{"formula": "SiO2 on Si0.5Ge0.5(001) with the in-plane lattice parameter of the Si0.5Ge0.5 fixed to that of Si", "case": "Si dangling bond (backed by two Si and one Ge, a centre of the Pb family) near the interface, 0.9 Å into the Si0.5Ge0.5 from interface 1, total charge 0, reaction: Si• + HF → Si-F + H", "xc": "LC-ωPBE", "remark": "one path at one site in one model; the released atom ends up bonded, not free; an end point may not be fully relaxed; not checked against measurements", "initial-state energy, EIS, with the lone neutral dangling bond and HF in the gas phase as the energy zero [eV]": -0.12}